r2SCAN run on Cu₅Pt₇ [Pmm2] finished: net magnetic moment = 0.00 μB/atom
HSEsol run on Ga₂PSb [P-4m2] finished: formation energy = -0.29 eV/atom
HSE06 run on BaCl₂F₂Pb [P4/nmm] finished: computed band gap = 5.42 eV
r²SCAN+rVV10 run on Ru₂S₃Se [R-3] finished: net magnetic moment = 0.00 μB/atom